Simulation summary

With r2SCAN+U, we obtain for GaTiV2O6 (R3) a magnetic moment of 0.0 μB per atom. Calculations on Li2RuF6 (P42/mnm) with r²SCAN yield a magnetic moment of 0.0 μB per atom. With r2SCAN+U, we obtain for ScTaV2O6 (R3) a magnetic moment of 0.0 μB per atom. With r²SCAN, we obtain for Rb2Np3RuO12 (R-3m) a magnetic moment of 0.2 μB per atom. Calculations on Cu3Mo2O9 (Pnma) with r²SCAN yield a magnetic moment of 0.0 μB per atom. With r²SCAN, we obtain for Zr4Ni (C2/m) a magnetic moment of 0.0 μB per atom. Calculations on CeRhGe (Pnma) with r²SCAN yield a magnetic moment of 0.0 μB per atom. Calculations on EuYAuTe3 (Cmcm) with r2SCAN+rVV10 yield a magnetic moment of 1.2 μB per atom. With r²SCAN, we obtain for Y2Cu(SO4)2(TeO3)2 (P-1) a magnetic moment of 0.0 μB per atom. Calculations on CrNiPt14 (P4/mmm) with r²SCAN yield a magnetic moment of 0.0 μB per atom. Calculations on AlNpF6 (Fm-3m) with r²SCAN yield a magnetic moment of 0.5 μB per atom. Calculations on KCuRhBr6 (C2) with r2SCAN+rVV10 yield a magnetic moment of 0.1 μB per atom. Calculations on Y12Ni6Pt (Im-3) with r²SCAN yield a magnetic moment of 0.2 μB per atom. With r2SCAN+rVV10, we obtain for Rb2NpPuSe4 (P2/m) a magnetic moment of 1.1 μB per atom. With r²SCAN, we obtain for Li2CeSbS4 (Imma) a magnetic moment of 0.1 μB per atom. With r²SCAN, we obtain for Y2ZrGe2 (P4/mbm) a magnetic moment of 0.0 μB per atom. Calculations on CaGdON (P4/mmm) with r²SCAN yield a magnetic moment of 1.8 μB per atom. Calculations on MnCu2Al3 (P4/mmm) with r²SCAN yield a magnetic moment of 0.5 μB per atom. Calculations on KTlWF6 (P-31c) with r2SCAN+U yield a magnetic moment of 0.2 μB per atom. With r2SCAN+U+rVV10, we obtain for LiMnIn2Cl5 (Cmc21) a magnetic moment of 0.0 μB per atom. Calculations on Nb4NiRu5 (C2/m) with r²SCAN yield a magnetic moment of 0.0 μB per atom. With r2SCAN+rVV10, we obtain for RbNpCl6 (P-31c) a magnetic moment of 0.0 μB per atom. With r2SCAN+U, we obtain for TlAg2CeBr6 (R3) a magnetic moment of 0.1 μB per atom. Calculations on Hf4PtGa (P4/mcc) with r²SCAN yield a magnetic moment of 0.0 μB per atom. Calculations on Mg4HfAu5 (P4/mmm) with r²SCAN yield a magnetic moment of 0.1 μB per atom. With r²SCAN, we obtain for ThCoGeN (P4/nmm) a magnetic moment of 0.0 μB per atom. With r2SCAN+rVV10, we obtain for Cr(O2)F4 (P-1) a magnetic moment of 0.0 μB per atom. With r2SCAN+rVV10, we obtain for Rb5PtAs2 (P63/mmc) a magnetic moment of 0.0 μB per atom. Calculations on Y5Bi3S (P63/mcm) with r2SCAN+rVV10 yield a magnetic moment of 0.0 μB per atom. Calculations on AmZr2F11 (Ibam) with r²SCAN yield a magnetic moment of 0.4 μB per atom. With r²SCAN, we obtain for NaYbCu2F8 (I422) a magnetic moment of 0.1 μB per atom. Calculations on ThFe5P3 (Pnma) with r²SCAN yield a magnetic moment of 1.3 μB per atom.